According to LDA, Ta₂NbV₃N₆ (P6̄, #174) has a computed VBM–CBM gap of 0.0 eV.